rhombohedral Ba₃ClF₅ [R3m, rhombohedral], element: F, temperature: 800, vacancies: 0
functional: PET-MAD, by classical dynamics
decimal logarithm of the perfect-crystal fluorine-ion conductivity at 800 K (universal-potential molecular dynamics, estimate or upper limit): -0.49 S/cm
F diffusion activation energy Ea (defect-free crystal, universal MLIP MD): 0.38 eV